Calculations on the reaction Ru(CH3C(O)CHC(CH2)O)(acac)(CO)2* → Ru(acac)(CO)2* + CH3C(O)CHC(CH2)O* on Ru(0001) (acac: acetylacetonate) with harmonic transition-state theory on rev-vdW-DF2 (remark: this method missed its lab check on barriers; the barrier may be far too high, as the top wasn't joined to the reactant; no saddle, as the path falls straight to the products) yield a log10 of the forward rate constant in s⁻¹ (200 °C) of 7.4, a log10 of the forward rate constant in s⁻¹ (300 °C) of 8.4 and a log10 of the forward rate constant in s⁻¹ (400 °C) of 9.0. With DFT (PBEsol), we obtain for the clean RuAl(110) surface with an adsorbed Pt_4 cluster (lowest-energy non-flat-lying structure) a shortest Pt-Pt distance within the cluster of 2.51 Å, a shortest distance to a surface Al atom of 2.41 Å, a net Bader charge on the cluster of -2.13 e, a net Hirshfeld spin moment on the cluster of 0.0 μB and an adhesion energy against the free cluster frozen in this shape (positive if bound) of 12.96 eV. Calculations on aluminum at the hafnium position paired with niobium at the hafnium position in baddeleyite-type HfO2 (charge 0, atom: Nb with 7 O at 1.93 to 2.31 Å, part of the defect) with PBEsol ΔSCF on r²SCAN geometries (remark: such values missed their lab check, which had only other elements) yield a core-level Nb 3d binding-energy shift (relative to Nb on Hf's site at charge +1) of -0.43 eV. Calculations on CoO2Pt (space group R-3m) (delafossite structure, uniaxial tension along [10-10], all other stress components relaxed) with RPBE yield a true tensile stress (at 15% tensile strain) of 25.1 GPa, a true tensile stress (at 17.5% tensile strain) of 25.3 GPa, a true tensile stress (at 18.8% tensile strain) of 25.0 GPa and a true tensile stress (at 20% tensile strain) of 24.3 GPa.